First-principles data

Compound	Case	Method	Remark	Result
tetragonal α-cristobalite SiO2(101), 2.4 OSiMe3 nm⁻² plus 2.4 OH nm⁻²	reaction O-H* + WF6 → O-WF5* + HF (first ligand exchange), 1.63 nm² supercell	rev-vdW-DF2//r2SCAN+rVV10	not checked against measurements	ΔE_ads of the pre-reaction complex (negative when bound) -0.22 eV; energy of reaction ΔEr (reactants and products both separated) 0.18 eV; ΔE_rxn (separated reactants → separated products, best site found) 0.12 eV; reaction energy ΔEr before product desorption, referenced to the separated reactants -0.24 eV; desorption energy of the gas-phase product 0.42 eV
Ge(100)-(2×1) with H-Ge-Ge-H surface dimers	reaction Ge-H* + AlMe2(OiPr) → Ge-Me* + AlHMe(OiPr) (ligand's swap with surface hydrogen), 1.28 nm² surface cell	ωB97M-V//r2SCAN+rVV10	not checked against measurements	adsorption energy of the reactant before it reacts (negative values mean binding) -0.68 eV; E_rxn (separated products vs. separated reactants) 0.12 eV; energy of the adsorbed products relative to the separated reactants, before desorption -0.48 eV; desorption energy of the gaseous product 0.60 eV